Crystal, System, Theory, Remark, "Ga 1s binding energy shift without final-state effects, relative to the Ga average in the defect-free film [eV]", "Initial-state contribution to the Ga 1s binding energy shift, referenced to the same atom with no defect present [eV]"
amorphous indium gallium zinc oxide with an atomic ratio of In:Ga:Zn = 2:3:1, "Ga atom (bonded to 5 O; to 4 O without the defect; 2.74 Å from the defect) at an O vacancy with one H 6.0 Å away (charge -1; as H on metal; the missing O was bonded to 1 In and 2 Ga; the metals nearest to the vacant site are In at 2.0 Å, Zn at 2.3 Å, Ga at 2.5 Å, Ga at 3.0 Å and In at 3.1 Å)", DFT-r2SCAN, "not checked against measurements; a learned potential made the glass; it may ionize in a larger cell; metals trap two of the electrons, and in HSE06 such forms are almost never as stable as charge +1; without the cell's charged background, about 0.2 eV higher per unit of positive charge; with the core hole its sign may differ", 0.35, 0.36
a-Ga-Zn-O (cation ratio Ga:Zn = 1:2), "Ga atom (bonded to 4 O; 3.67 Å from the defect) at an O vacancy holding one H (charge -1; as H on metal; the missing O was bonded to 3 Ga; nearest metals Ga at 1.5 Å, Ga at 1.9 Å, Ga at 2.0 Å, Zn at 2.5 Å and Zn at 3.4 Å)", DFT-r2SCAN, "not checked against measurements; a learned potential made the glass; it may ionize in a larger cell; metals trap two of the electrons, and in HSE06 such forms are almost never as stable as charge +1; without the cell's charged background, about 0.2 eV higher per unit of positive charge; with the core hole its sign may differ", -0.35, -0.28
a-Ga-Zn-O (cation ratio Ga:Zn = 2:1), "Ga atom (with a share of the trapped electrons; neighbours O at 1.87, 1.92 and 1.98 Å; nearest metal Ga at 2.56 Å; 1.45 Å from the defect) at an O vacancy (charge 0; the missing O was bonded to 2 Ga and 1 Zn; nearest metals Ga at 1.4 Å, Ga at 1.6 Å, Zn at 2.4 Å, Ga at 3.1 Å and Ga at 3.3 Å)", DFT-r2SCAN, not checked against measurements; a learned potential made the glass; with the core hole its sign may differ, 0.32, 0.12
glassy Ga2O3, "Ga atom (bonded to 4 O; 3.63 Å from the defect) at an O vacancy holding one H (charge -1; as H on metal; the missing O was bonded to 3 Ga; nearest metals Ga at 1.5 Å, Ga at 1.8 Å, Ga at 2.2 Å, Ga at 3.3 Å and Ga at 3.4 Å)", DFT-r2SCAN, "not checked against measurements; a learned potential made the glass; metals trap two of the electrons; without the cell's charged background, about 0.2 eV higher per unit of positive charge; with the core hole its sign may differ", 0.29, -0.12
a-In-Ga-O (cation ratio In:Ga = 1:5), "Ga atom (bonded to 4 O; 3.10 Å from the defect) at an O vacancy holding one H (charge +1; as H on metal; the missing O was bonded to 1 In and 2 Ga; nearest metals Ga at 1.7 Å, In at 2.1 Å, Ga at 2.3 Å, Ga at 3.2 Å and Ga at 3.4 Å)", DFT-r2SCAN, "not checked against measurements; a learned potential made the glass; without the cell's charged background, about 0.2 eV higher per unit of positive charge; with the core hole its sign may differ", -0.05, 0.06
a-Ga-Zn-O (cation ratio Ga:Zn = 5:1), "Ga atom (bonded to 5 O; 3.95 Å from the defect) at interstitial H (charge +1; as a hydroxyl; nearest metals Ga at 2.4 Å, Ga at 2.4 Å, Ga at 2.6 Å, Zn at 2.7 Å and Zn at 3.1 Å)", DFT-r2SCAN, "not checked against measurements; a learned potential made the glass; without the cell's charged background, about 0.2 eV higher per unit of positive charge; with the core hole its sign may differ", 0.06, 0.25
amorphous In-Ga-Zn oxide (In:Ga:Zn = 1:4:1), "Ga atom (bonded to 4 O and 1 H; to 4 O without the defect; 1.71 Å from the defect) at an O vacancy holding one H (charge +1; as H on metal; the missing O was bonded to 3 Ga; nearest metals Ga at 1.7 Å, Ga at 1.9 Å, Ga at 2.4 Å, Ga at 3.6 Å and Ga at 3.8 Å)", DFT-r2SCAN, "not checked against measurements; a learned potential made the glass; without the cell's charged background, about 0.2 eV higher per unit of positive charge; with the core hole its sign may differ", 0.59, 0.82
a-In-Ga-O (cation ratio In:Ga = 1:1), "Ga atom (bonded to 4 O; 3.42 Å from the defect) at an O vacancy (charge +2; the missing O was bonded to 1 In and 2 Ga; nearest metals Ga at 1.8 Å, Ga at 2.3 Å, In at 2.5 Å, In at 3.1 Å and In at 3.4 Å)", DFT-r2SCAN, "not checked against measurements; a learned potential made the glass; without the cell's charged background, about 0.2 eV higher per unit of positive charge; with the core hole its sign may differ", -0.05, -0.11
amorphous indium gallium zinc oxide with an atomic ratio of In:Ga:Zn = 1:1:2, "Ga atom (bonded to 4 O; 3.29 Å from the defect) at interstitial H (charge -1; as H on metal; nearest metals Ga at 1.7 Å, In at 1.9 Å, Zn at 2.8 Å, Zn at 2.9 Å and Zn at 3.2 Å)", DFT-r2SCAN, "not checked against measurements; a learned potential made the glass; usually not the lowest form at this charge; without the cell's charged background, about 0.2 eV higher per unit of positive charge; with the core hole its sign may differ", -0.03, -0.07
amorphous In-Ga oxide (In:Ga = 1:2), "Ga atom (bonded to 4 O; to 5 O without the defect; 2.16 Å from the defect) at an O vacancy (charge +2; the missing O was bonded to 3 Ga; nearest metals Ga at 1.9 Å, Ga at 2.2 Å, Ga at 2.6 Å, In at 2.8 Å and Ga at 3.1 Å)", DFT-r2SCAN, "not checked against measurements; a learned potential made the glass; includes a lasting rearrangement of the glass; without the cell's charged background, about 0.2 eV higher per unit of positive charge; with the core hole its sign may differ", 0.37, 0.01
amorphous In-Ga-Zn oxide (In:Ga:Zn = 3:2:1), "Ga atom (bonded to 5 O; 2.38 Å from the defect) at interstitial H (charge -1; as a hydroxyl; nearest metals Zn at 2.4 Å, Ga at 2.4 Å, Ga at 2.5 Å, Ga at 2.7 Å and In at 2.9 Å)", DFT-r2SCAN, "not checked against measurements; a learned potential made the glass; metals trap two of the electrons, and in HSE06 such forms are almost never as stable as charge +1; includes a lasting rearrangement of the glass; without the cell's charged background, about 0.2 eV higher per unit of positive charge; with the core hole its sign may differ", -0.01, 0.10
amorphous indium gallium zinc oxide with an atomic ratio of In:Ga:Zn = 1:3:6, "Ga atom (bonded to 4 O; 3.75 Å from the defect) at interstitial H (charge -1; as a hydroxyl; nearest metals Zn at 2.4 Å, Ga at 2.4 Å, Ga at 2.6 Å, Ga at 2.8 Å and Zn at 3.1 Å)", DFT-r2SCAN, "not checked against measurements; a learned potential made the glass; metals trap two of the electrons, and in HSE06 such forms are almost never as stable as charge +1; without the cell's charged background, about 0.2 eV higher per unit of positive charge; with the core hole its sign may differ", -0.11, -0.13
amorphous indium gallium zinc oxide with an atomic ratio of In:Ga:Zn = 4:2:3, "Ga atom (neighbours O at 1.81, 1.84 and 1.90 Å; H at 1.59 Å; nearest metal Zn at 2.95 Å; 1.59 Å from the defect) at an O vacancy holding one H (charge -1; as H on metal; the missing O was bonded to 2 In and 1 Ga; nearest metals In at 1.8 Å, In at 1.8 Å, Ga at 2.1 Å, In at 3.1 Å and Ga at 3.2 Å)", DFT-r2SCAN, "not checked against measurements; a learned potential made the glass; it may ionize in a larger cell; metals trap two of the electrons, and in HSE06 such forms are almost never as stable as charge +1; without the cell's charged background, about 0.2 eV higher per unit of positive charge; with the core hole its sign may differ", 0.46, 0.46
glassy InGaZnO4, "Ga atom (bonded to 4 O; 3.67 Å from the defect) at interstitial H (charge +1; as a hydroxyl; nearest metals In at 2.5 Å, Zn at 2.5 Å, Zn at 2.5 Å, Ga at 2.8 Å and Zn at 3.1 Å)", DFT-r2SCAN, "not checked against measurements; a learned potential made the glass; without the cell's charged background, about 0.2 eV higher per unit of positive charge; with the core hole its sign may differ", 0.10, 0.04
amorphous indium gallium zinc oxide with an atomic ratio of In:Ga:Zn = 1:2:1, "Ga atom (bonded to 4 O; 3.66 Å from the defect) at an O vacancy holding one H (charge +1; as H on metal; the missing O was bonded to 2 Ga and 1 Zn; nearest metals Ga at 1.6 Å, Zn at 2.6 Å, Ga at 2.7 Å, Ga at 2.9 Å and Ga at 3.1 Å)", DFT-r2SCAN, "not checked against measurements; a learned potential made the glass; without the cell's charged background, about 0.2 eV higher per unit of positive charge; with the core hole its sign may differ", 0.18, -0.12
a-In-Ga-O (cation ratio In:Ga = 2:1), "Ga atom (bonded to 5 O; 2.62 Å from the defect) at interstitial H (charge -1; as H on metal; nearest metals In at 1.9 Å, In at 1.9 Å, Ga at 2.6 Å, In at 3.2 Å and Ga at 3.3 Å)", DFT-r2SCAN, "not checked against measurements; a learned potential made the glass; usually not the lowest form at this charge; includes a lasting rearrangement of the glass; without the cell's charged background, about 0.2 eV higher per unit of positive charge; with the core hole its sign may differ", -0.35, 0.21